First-principles data

With MACE-MPA-0 (machine-learned potential), we obtain for Co6WNb (P-6m2) (-2.4% biaxial strain in the (0001) plane) a total energy per atom referenced to zero strain of 22.11 meV atom⁻¹ and a mean in-plane stress σ∥ (positive = tensile) of -12.93 GPa. With MEAM (force field), we obtain for MnFeCo (I4mm) (+2.25% shear strain between [100] and [001]) a total energy per atom referenced to zero strain of 1.395 meV atom⁻¹ and a tangential stress of 1.700 GPa.